First-principles data

Compound	Space group	Case	Method	Remark	ΔH_f [eV/atom]
NaAgCdS2	P3m1	-	AM05	-	-0.64
BaSrNi2Zn2Si4	C222, orthorhombic	-	r²SCAN+rVV10	-	-0.38
CaLaTe2	P4/mmm	-	vdW-DF-cx	doubtful: it includes the strain energy of another functional's geometry	-1.65
HfTiZr2S2Se6	Pm, monoclinic	1 + 1 superlattice	rev-vdW-DF2	-	-1.38